Computed values

| Crystal | Symmetry | Case | Method | Remark | Result |
|---|---|---|---|---|---|
| Ir(acac)(CO)2 adsorbed on Ir(211) precovered with 7.7 NH per nm² | - | 1.82 nm² cell, acac: acetylacetonate | RPBE//rev-vdW-DF2 | the same calculation in rev-vdW-DF2 missed its lab check on clean surfaces; it may split as it lands | E_ads (negative if bound) 0.88 eV; ΔΔE_ads vs. clean surface (positive = weaker binding) 2.86 eV |
| SiICH3* on Si-terminated TiSi2(021) (C49 phase, cell with a < c < b) | - | - | RPBE//rev-vdW-DF2 | the same calculation in rev-vdW-DF2 missed its lab check; some starts fell apart, so it may be short-lived | formation energy referenced to gas-phase CH4, SiH4, HI and H2 -0.56 eV |
| clean RuO2(110) surface | - | etch step *OH + *OH → *O + H2O(g) (H2O forming from OH and a neighbouring OH; once the site has reacted with 2 HCl), 1.18 nm^2 surface supercell | rev-vdW-DF2//r²SCAN+rVV10 | not checked against measurements; its electronic state is in doubt; r2SCAN+rVV10's magnetism here may be an artefact; the initial surface may have a lower form | activation energy 2.05 eV; reverse activation barrier relative to the adsorbed products 1.15 eV |
| clean (0001) face of Al2O3 in the alpha phase | - | N atom (in C8H24N4Ta; bonded to 2 C and Ta; one of 2 alike) of reacted Ta(NMe2)5 (split into C8H24N4Ta (on Al and O) and C2H6N (on Al)), adsorbate coverage of 0.73 per nm² | r²SCAN ΔSCF on r²SCAN+rVV10 geometries | not checked against measurements; other products may be lower | core-level N 1s binding-energy shift relative to N bonded to 2 C and Ta in gaseous Ta(NMe2)5, a mean over 5 such atoms 0.96 eV; initial-state effect on the N 1s CLBE shift, referenced to N bonded to 2 C and Ta in Ta(NMe2)5 vapor, mean over 5 such atoms 1.85 eV; final-state effect in the N 1s core-level binding energy shift with respect to N coordinated to 2 C and Ta in gas-phase PDMAT, averaged over 5 such atoms -0.89 eV |
| clean Ge(100)-p(2×2) with buckled dimers | - | N atom (bonded to 2 N) of intact adsorbed benzotriazole, adsorbate coverage of 0.78 per nm² | HSE06 ΔSCF on r²SCAN+rVV10 geometries | its lab check passed, but had no case like this; less sure, as electrons probably drifted into a level that the hole pulls down | N 1s core-level binding energy (CLBE, from the surface's pre-adsorption vacuum level, aligned to one measured peak) 405.39 eV |
| gaseous As(NMe2)2 | - | name: bis(dimethylamido)arsenic | binary-encounter-Bethe (BEB) theory on G0W0 levels//ωB97X-D3(BJ) | not checked against measurements | total electron-impact ionization cross section at 50 eV 21.0 Å²; total electron-impact ionization cross section at 70 eV 21.9 Å²; total electron-impact ionization cross section at 100 eV 21.0 Å²; total electron-impact ionization cross section at 200 eV 16.3 Å²; total electron-impact ionization cross section at 500 eV 9.43 Å²; total electron-impact ionization cross section at 1000 eV 5.68 Å² |
| clean TiN(100) surface | - | C atom (bonded to 3 H and Al) of intact adsorbed AlMeCl2, adsorbate coverage of 0.86 per nm² | r²SCAN+rVV10 | - | smallest bond length d(C–H) 1.09 Å; largest bond length d(C–H) 1.10 Å; C–Al bond length 1.95 Å; z coordinate relative to the highest non-hydrogen atom of the slab without adsorbate 3.0 Å |
| glassy Zn2SiO4 | - | reaction Zn-O + H2 → Zn-H + H-O of one molecule with one Zn-O bond, single 3.36 Å bond chosen for low ETS, 3 O around the attacked Zn, 1 Si and 2 Zn around the leaving O, whose other bonds make 65°, 113° and 139° with this one | PBE0-D3(BJ) on r²SCAN+rVV10 geometries | barely checked against measurements; a learned potential made the glass; other bonds change too; probably about 0.2 eV too low, to judge by coupled cluster on molecules; the search is unsure in glasses with a metal; reducing the cations instead may be far more favourable; the attacked bond doesn't fully break; a higher saddle may lie on the way | energy barrier relative to the most stable pre-reaction complex at the bond 0.29 eV |
| the reaction MoH2Cp2* + H* → MoHCp2* + H2* on Mo(321) precovered with 10.8 H per nm² | - | 1.67 nm² cell | harmonic transition-state theory on rev-vdW-DF2 | this method missed its lab check on clean surfaces' barriers; an adsorbate's ring lies on the surface, and has nearly left its metal; the barrier may be too high, as the path starts above the reactants' lowest state; may be too fast, as any rise to the separated fragments isn't counted | log10(kf/s⁻¹) at 200 °C, per site at unit coverages -9.9; log10(kf/s⁻¹) at 300 °C, per site at unit coverages -5.8; log10(kf/s⁻¹) at 400 °C, per site at unit coverages -3.0 |
| α-cristobalite SiO2(101) with 4.9 single silanols per nm² | - | band of the wag of NH2 bonded to N and Ru (mixed with the N-N stretch of NH2 bonded to N and Ru; skeletal bend at Ru bonded to two N and two O; one mode per cell) at the reacting site after the step O-Ru(EtCp)* + N2H4 → O-Ru(NHNH2)* + EtCpH (earlier: Ru(EtCp)(dmpd) binds at O-H and loses dmpd as Hdmpd; dmpd = 2,4-dimethylpentadienyl), 1.6 nm² cell | rev-vdW-DF2 | such values missed their lab check in r2SCAN+rVV10; the product may have lower forms | harmonic frequency 1040 cm-1 |
| N on O's site near the interface of amorphous Al2O3 on amorphous InGa3Zn2O8 | - | 1.8 Å into the amorphous Al2O3 from interface 1, at a site bonded to 2 Al + 1 Ga, Fermi level at the VBM of amorphous InGa3Zn2O8, against N2 molecules and O2 molecules | DFT-r2SCAN | one site in one model; includes a wider rearrangement of the stack; not converged with the cell's size; not checked against measurements | defect formation energy in charge state +3 2.83 eV |
| the aqueous cleavage of the Ge-Si bond of Ge(OH)3-SiH3 (a cluster model of SiGe) by acid hydrolysis with H3O⁺ | - | 3 further explicit waters, etchant at 1 mol/L, dissociative path | LC-ωPBE-D3(BJ)/SMD//B3LYP-D4 | this method missed its lab check; the change with temperature is unreliable; probably too high, as the hydronium must stay beside the bond; ωB97M-V's barriers for Ge and SiGe are far above those from measured etch rates | per-bond log10 TST rate (rate in s⁻¹) for 1 M etchant at T = 80 °C -23.9; per-bond log10 TST rate (rate in s⁻¹) for 1 M etchant at T = 160 °C -19.0 |
| monoclinic gallium sesquioxide | - | substitutional potassium impurity at the gallium site (KGa), on Ga bonded to 6 O at 2.00 Å on average, magnetization 1 μB per cell at charge -1 and 0 μB per cell at charge -2 | DFT-r2SCAN | one charge is never the lowest (negative U); such barriers missed their lab check, and real ones can be far lower | classical electron-capture energy barrier from the crossing of the configuration-coordinate curves, initial charge -1 0.20 eV; non-radiative electron-capture barrier by Marcus theory, starting from charge state -1 0.61 eV |
| monoclinic ZrO2 | P21/c | Cl on O's site next to Mg on Zr's site, charge 0, spin 1/2, on the O site with 3 Zr at a mean 2.09 Å, about C1 symmetry, nucleus: Cl with 1 Mg at 2.34 Å, 3 Zr at 2.49 to 3.26 Å and 1 O at 2.50 Å, part of the defect, 2.5 Å from the atom with the most spin | PBEsol on HSE06 geometries | this charge is never the stable one | ³⁵Cl NQCC -18.2 MHz; N↑ − N↓ in the atom's Voronoi cell 0.128 electrons |
| Ge dangling bond (back-bonds to two Ge and one Si) near the interface of SiO2 on strain-relaxed Si0.25Ge0.75(001) | - | 0.5 Å into the Si0.25Ge0.75 from interface 2, total charge -1, reaction: Ge-H + H in a bond of the channel → bare Ge + H2 | r²SCAN + harmonic transition-state theory | one path at one site in one model; the bonds that change differ from those named; only H's modes are counted, with one too many at the saddle; no tunnelling; the same calculation in HSE06 missed its lab check | forward kinetic isotope effect, kH/kD, at 125 °C 1.3; forward kinetic isotope effect, kH/kD, at 400 °C 1.1 |
| wurtzite GaN | P63mc | P on N's site next to interstitial Be, charge +1, spin 1/2, about Cs symmetry, nucleus: Ga with 4 N at 1.93 to 2.02 Å, 3.74 Å from the atom with the most spin, mean of 2 alike | DFT-HSE06 | this charge is never the stable one; the isotropic part lacks core polarization | principal value of A(⁶⁹Ga) closest to zero 57.3 MHz; ⁶⁹Ga A-tensor eigenvalue of intermediate magnitude 57.5 MHz; largest-magnitude principal value of the ⁶⁹Ga hyperfine tensor 64.5 MHz |
| gas-phase transition state leading from WF6 + Si(OH)(OSiH3)3 to W(OH)F5 + SiF(OSiH3)3 | - | singlet path; second reactant: a molecular model of a lone silanol; surface modeled: silica | ωB97X-D3(BJ) | - | breaking tungsten–fluorine bond distance 2.14 Å; W-F Mayer bond order (breaking bond) 0.43; breaking silicon–oxygen bond distance 1.87 Å; Si-O Mayer bond order (breaking bond) 0.66; forming W–O bond length 2.02 Å; MBO of the forming W–O bond 0.73 |
| clean (0001) surface of ruthenium | - | band of the up-and-down vibration of H bonded to three Ru (one mode per cell) at the reacting site after the step Et* → CH2=CH2* + H* (earlier: Et is adsorbed alone), supercell cross-section 1.0 nm² | rev-vdW-DF2 | such values missed their lab check in r2SCAN+rVV10; the product may have lower forms | harmonic frequency 1106 cm-1 |
| hafnium zirconate | No. 7 | carbon–scandium complex (CO–ScHf), polar orthorhombic phase, Hf and Zr in alternate (001) planes, charge +1, on the O site with 2 Hf at 2.04 to 2.13 Å and 1 Zr at 2.17 Å, atom: Sc with 6 O at 2.10 to 2.18 Å and 1 C at 2.24 Å, part of the defect | PBEsol ΔSCF on r²SCAN geometries | such values missed their lab check, which had only other elements; the ground state's spin is unsure | ΔEB(Sc 2p) relative to Sc_Hf (q = -1) -0.59 eV |
| clean InAs(001)-β2(2×4) | - | reaction Al(CH3)3(g) → Al(CH3)2* + CH3* (dissociative adsorption) at the two atoms of one dimer (bare As and bare As), top dimer, 2.96 nm² surface cell | r²SCAN+rVV10 | not checked against measurements | E_ads of the unreacted molecule (negative = bound) -1.02 eV; E_rxn (product vs. separated reactants) -0.12 eV; energy of reaction from isolated reactants to product, at the best site identified -0.67 eV |
| titanium monosilicide | No. 62 | brittle cleavage parallel to the (100) crystallographic plane, FeB-type structure, axes b < c < a, with a stepped cut in a cell of 4.99 × 7.26 Å | r²SCAN+rVV10 on r²SCAN geometries | not checked against measurements; r2SCAN probably overstates the clean faces' magnetism | ideal work of separation to form two relaxed surfaces in the most favorable configuration found with r2SCAN 5.25 J m-2 |
| indium monophosphide | No. 216 | bismuth on the phosphorus sublattice at the In-core 90° Shockley partial dislocation, Burgers vector 1/6⟨112⟩, line along ⟨110⟩, glide plane (111), core structure: glide set, with the double-period reconstruction, one defect per 16.7 Å of line | HSE06 on r²SCAN geometries | the same calculation in r2SCAN missed its lab check in Si; the core shifts or is rebuilt, so it depends on the defects' spacing; includes the potential of a charged line, which depends on the cell | Eb to the dislocation (Eb > 0 attractive), EF − E_VBM = 0.82 eV 1.06 eV; Eb to the dislocation (Eb > 0 attractive), EF − E_VBM = 1.35 eV 0.71 eV |
| wurtzite Al0.75Sc0.25N alloyed with Zn and Hf at 8.33% and 8.33% of the cation sites, respectively | - | stress-free, single Al28Sc12Hf4Zn4N48 special quasirandom structure, collective polarization reversal through the hexagonal-BN-like intermediate | DFT (LDA) | the same calculation in r2SCAN+rVV10 missed its lab check; real films switch at far lower fields | intrinsic coercive field from the maximum slope of the switching path, forward 7.4 MV/cm; intrinsic coercive field from the maximum slope of the switching path, backward 7.0 MV/cm |
| rhombohedral perovskite lanthanum aluminium oxide | - | tungsten interstitial (W_i) | DD-RSH-CAM | a lower state may be missing; spin-orbit coupling matters here, and is left out; less sure for a partly filled d or f shell; r2SCAN misplaces the host's 4f levels; the host's gap may be too wide; this method missed its lab check | (+/2+) double donor level above the valence band 4.28 eV; (+/2+) double donor level below the conduction band 2.14 eV |
| amorphous In-Ga-O with In:Ga = 2:1 | - | O atom (bonded to 2 In and 2 Ga; 3.75 Å from the defect) at an O vacancy holding two H (charge +2; as one H on metal and a hydroxyl; the missing O was bonded to 1 In and 2 Ga; nearest metals Ga at 1.8 Å, Ga at 2.0 Å, In at 2.6 Å, In at 3.3 Å and In at 3.3 Å) | DFT-r2SCAN | such values missed their lab check; a learned potential made the glass; includes a lasting rearrangement of the glass | ¹⁷O quadrupole coupling C_Q (eQV_zz/h) -2.95 MHz; asymmetry ηQ of the quadrupole coupling tensor 0.61 |
| 2-atom Bi cluster on bare β-Si3N4(0001) | - | non-reacted adsorption configuration | HSE06+D3(BJ)//r²SCAN+rVV10 | the same calculation in r2SCAN+rVV10 missed its lab check; the surface is metastable, as it has a lower form | heaped or upright form energy, taken relative to the flat-lying form 3.51 eV |
| non-crystalline InGaZnO4 | - | O atom (bonded to 3 In, 1 Ga and 1 Zn; 2.48 Å from the defect) at an O vacancy with one H 2.3 Å away (charge +1; as H on metal; the missing O was bonded to 1 In, 1 Ga and 2 Zn; the metals nearest to the vacant site are Ga at 2.0 Å, Zn at 2.2 Å, Zn at 2.4 Å, In at 3.0 Å and Ga at 3.1 Å) | HSE06 on r²SCAN geometries | such values missed their lab check; a learned potential made the glass | ¹⁷O quadrupole coupling C_Q (eQV_zz/h) 2.36 MHz |
| amorphous In-Ga-Zn oxide (In:Ga:Zn = 3:2:1) | - | O atom (bonded to 3 In and 1 Zn; 3.37 Å from the defect) at interstitial H (charge -1; as a hydroxyl; nearest metals Ga at 2.4 Å, In at 2.8 Å, Zn at 2.9 Å, Zn at 3.0 Å and Ga at 3.6 Å) | LAK on r²SCAN geometries | such values missed their lab check; a learned potential made the glass; it may ionize in a larger cell; metals trap two of the electrons, and in HSE06 such forms are almost never as stable as charge +1; includes a lasting rearrangement of the glass | ¹⁷O quadrupole coupling C_Q (eQV_zz/h) -2.50 MHz |
| amorphous In-Ga-O with In:Ga = 1:2 | - | O atom (bonded to 1 In and 2 Ga at 1.83 to 2.17 Å), pristine structure from quench run 7 | LAK on r²SCAN geometries | such values missed their lab check; a learned potential made the glass; the sign means little, as η is near 1 | ¹⁷O quadrupole coupling C_Q (eQV_zz/h) -4.66 MHz |
| CH3CH(CH3)OH(ads) → CH3CH(CH3)O(ads) + H(ads) on the Pt(111) surface | - | - | rev-vdW-DF2 | - | O-H bond length in the transition state (breaking bond) 1.68 Å; abs(ν_imag) at the TS, rigid slab 366 cm-1; q_Bader(ads) at the TS -0.10 e; zero-point energy correction to the forward activation energy -0.20 eV |
| clean bixbyite-type Y2O3(111) | - | etch step (*Cl)2(*O)2(*OH)3YCl → the surface without it + YCl3(g) (YCl3 leaving; once the site has reacted with 3 HCl), supercell cross-section 1.94 nm² | RPBE//r²SCAN+rVV10 | not checked against measurements; it's only for a move to another site; the saddle may be that of another motion | activation energy 1.17 eV; Ea,rev (from adsorbed products) 0.92 eV; overall energy barrier (largest increase from any state to a subsequent one, including desorption) 2.93 eV |
| amorphous Ga-Zn oxide (Ga:Zn = 1:1) | - | O atom (bonded to 4 Zn; 2.95 Å from the defect) at an O vacancy (charge 0; the missing O was bonded to 2 Ga and 2 Zn; nearest metals Ga at 1.2 Å, Ga at 1.6 Å, Zn at 2.4 Å, Zn at 2.4 Å and Zn at 3.4 Å) | HSE06 on r²SCAN geometries | such values missed their lab check; a learned potential made the glass | ¹⁷O quadrupole coupling C_Q (eQV_zz/h) 2.72 MHz |